Calculated properties

Calculations on rhombohedral Pb7S3SeTe3 [R3m, no. 160] with LDA yield a calculated smallest direct gap of 0.382 eV.

With r²SCAN, we obtain for Al3Se2S [Immm] a density of 3.914 g/cm³, a mean distance to the nearest neighbour of 2.624 Å, a lattice constant a of 3.789 Å, a lattice constant b of 5.357 Å, a lattice constant c of 11.33 Å and a mean distance from the Al site to its 6 nearest neighbours of 2.677 Å.

With rev-vdW-DF2, we obtain for tetragonal BiPd6Ta [P4/mmm, no. 123] a formation energy of -0.3 eV/atom.

Calculations on ZrGeO4 [I41/a] with r²SCAN yield a calculated band gap of 4.5 eV.

With r²SCAN, we obtain for tetragonal CoZrHfSi2 [I-4m2, no. 119] (remark: without LO-TO splitting) a highest zone-center phonon frequency of 508 cm-1.

Calculations on monoclinic SiO2 (silicon dioxide) [P2_1, no. 4] with LDA (remark: doubtful) yield a hole mass (harmonic mean over directions) of 2.198 m_e.

Calculations on trigonal IrKS2 [P-3m1, no. 164] with LDA yield a bulk modulus of 84 GPa.

Calculations on monoclinic Pt2Pd3Co4 [C2/m, no. 12] with HSE06 yield a density of states within about 0.2 eV of the Fermi level of 0.321 states/eV per atom, a spin polarisation near the Fermi level of -30.89 % and a largest spin moment on one atom of 2.391 μB.

Calculations on trigonal In2PtCo2Pd [P3m1, no. 156] with r²SCAN yield a volume of 16 Å³/atom.

With r²SCAN, we obtain for orthorhombic Ni3CoFe4B4 [Amm2, no. 38] a volume of 9 Å³/atom.

With r²SCAN, we obtain for trigonal BeMg5S3Se3 [P3m1, no. 156] a formation energy of -1.4 eV/atom.

Calculations on orthorhombic Ag2BaGeSe2Te2 [Fmm2, no. 42] (on the lattice of BaAg2SiSe2Te2) with HSE06 yield a calculated band gap of 0.9 eV.

With PBEsol, we obtain for orthorhombic AuBa2N [Cmcm, no. 63] a formation energy of -0.6 eV/atom.

Calculations on In2Ga3Al2Sb7 [R3m] with PBEsol yield a volume of 30 Å³/atom.

With HSE06, we obtain for Hf2GaAl3 [R-3m] a calculated band gap of 0.0 eV.

With PBEsol, we obtain for cubic InCu4Ca [F-43m, no. 216] a density of states within about 0.2 eV of the Fermi level of 0.454 states/eV per atom.

Calculations on rhombohedral bismuth (-1.5% uniaxial strain along [11-20]) with PBEsol+D3(BJ) (remark: doubtful: the k-mesh, or the interpolation on it, may be too coarse) yield a density of states within about 0.2 eV of the Fermi level of 0.115 states/eV per atom.

With PBEsol, we obtain for tetragonal CdPbF4 [P4/mmm, no. 123] a calculated smallest direct gap of 3.538 eV.

Calculations on tetragonal PbGeSi4N8 [I-4, no. 82] (+1.5% shear strain between [100] and [001]) with mBJ yield a mean electron effective mass of 0.46 m_e.

With LDA, we obtain for tetragonal Ga8CoY2 [P4/mmm, no. 123] a calculated band gap of 0.0 eV.

With HSE06, we obtain for hexagonal BiPd2Te [P-6m2, no. 187] (+1.2% uniaxial strain along [1-100]) a density of states within about 0.2 eV of the Fermi level of 0.385 states/eV per atom, a mean Fermi velocity of 6.544 10⁵ m/s, an energy relative to the unstrained cell of 0.389 meV/atom and a uniaxial stress, positive in tension of 0.587 GPa.

With HSE06, we obtain for rhombohedral AlCuSeTe [R3m, no. 160] a calculated band gap of 0.0 eV.

Calculations on scheelite-type yttrium orthovanadate (-2.4% biaxial strain in the (100) plane) with RS-DDH yield a calculated smallest direct gap of 4.708 eV. As measured, unstrained YVO4 (I41/amd) has a band gap of 3.7 eV (host lattice of activated phosphor).

With GFN1-xTB (tight binding), we obtain for triclinic Sn4SiCGe4 [P1, no. 1] (-1% biaxial strain in the (001) plane) an energy relative to the unstrained cell of 1.699 meV/atom and a mean in-plane stress, positive in tension of -1.161 GPa.